delta-WN(11-20) (P-6m2) (5.7 Å film) was studied in PET-OMat-S (machine-learned potential), where its surface energy γ equals 1.67 J/m². A (001) slab of cuprostibite (Cu2Sb) (18.5 Å film) was studied in PET-OMAD-S (machine-learned potential), where its surface energy γ equals 0.50 J/m². Within DFT (PBEsol), AlB2-type ScB2(10-11) (P6/mmm) (10.7 Å film) is found to have a surface energy γ of 2.63 J/m². Within WC, a (11-20) slab of hexagonal MnCo intermetallic (P-6m2) (6.1 Å film) (remark: doubtful: it includes the strain energy of another functional's geometry) is found to have a surface energy γ of 3.47 J/m². Within MACE-MPA-0 (machine-learned potential), a (100) slab of tetragonal LaCoSi (lanthanum cobalt silicide) (P4/nmm) (10.0 Å film) is found to have a surface energy γ of 1.11 J/m². tetragonal CuBiOTe(100) (P4/nmm) (6.0 Å film) was studied in r2SCAN meta-GGA (remark: doubtful: it includes the strain energy of another functional's geometry), where its surface energy γ equals 0.47 J/m². orthorhombic ordered Zr0.5Ti0.5Si(010) (Pmn2_1) (13.5 Å film) was studied in DFT (PBEsol) (remark: doubtful: it includes the strain energy of another functional's geometry), where its surface energy γ equals 2.73 J/m². rhombohedral TiHfCN(11-20) (R3m) (9.5 Å film) was studied in r²SCAN+SOC (remark: doubtful: it includes the strain energy of another functional's geometry), where its surface energy γ equals 3.34 J/m². Within rigid-ion Morse (force field), the (0001) surface of Sc2O3 (P-3m1) (5.6 Å film) is found to have a surface energy γ of 0.53 J/m². Within PBE+D3(BJ), a (001) slab of tetragonal Sr2CuO4 (strontium copper oxide) (I4/mmm) (12.4 Å film) (remark: doubtful: it includes the strain energy of another functional's geometry) is found to have a surface energy γ of 0.79 J/m². Within PET-MAD-S 1.6 (machine-learned potential), the (0001) surface of D019 Ti3Sn (P63/mmc) (9.4 Å film) is found to have a surface energy γ of 1.69 J/m². Within SevenNet-l3i5 (machine-learned potential), a (110) slab of tetragonal TaAl intermetallic (P4/mmm) (7.9 Å film) is found to have a surface energy γ of 2.00 J/m². Within SevenNet-l3i5 (machine-learned potential), LiNbO3-type LiTaO3(11-20) (5.1 Å film) is found to have a surface energy γ of 0.92 J/m². Within DFT (PBE), the (111) surface of L12 PdAu3 (Pm-3m) (7.1 Å film) (remark: doubtful: the reference from which the result counts may be unsound) is found to have a surface energy γ of 0.85 J/m². tetragonal PdF2(100) (12.0 Å film) was studied in DFT (PBEsol), where its surface energy γ equals 0.46 J/m². Within PW91, a (100) slab of tetragonal MoGaAs (molybdenum gallium arsenide) (I4mm) (8.2 Å film) (remark: doubtful: it includes the strain energy of another functional's geometry) is found to have a surface energy γ of 1.69 J/m². The (100) surface of Al5PAs4 (I-4m2) (6.0 Å film) was studied in DFT (PBEsol), where its surface energy γ equals 0.90 J/m². rhombohedral CdGeN2(11-20) (R3m) (6.7 Å film) was studied in SevenNet-l3i5 (machine-learned potential), where its surface energy γ equals 0.57 J/m². Within PET-OMAD-S (machine-learned potential), rock-salt TiN(110) (Fm-3m) (10.5 Å film) is found to have a surface energy γ of 3.04 J/m². alpha-Fe(111) (8.9 Å film) was studied in PET-OMat-S (machine-learned potential), where its surface energy γ equals 2.77 J/m². In the lab, Fe (Im-3m) shows a mean surface energy of 2.1 J/m² (generally measured just below the melting point). Within PET-OMat-S (machine-learned potential), chalcostibite CuSbS2(100) (Pnma) (12.0 Å film) is found to have a surface energy γ of 0.37 J/m². Within PET-MAD-S 1.6 (machine-learned potential), rhombohedral Si2CGe(11-20) (R3m) (10.0 Å film) (remark: doubtful: the cells may differ in a second way, such as a distortion that only some of them made, so their differences needn't come from the stated change) is found to have a surface energy γ of 0.55 J/m². MoPt2-type VPt2(001) (12.6 Å film) was studied in DFT (PBE), where its surface energy γ equals 2.20 J/m². Within DFT (PBE), rutile-type IrO2(100) (4.5 Å film) is found to have a surface energy γ of 1.91 J/m².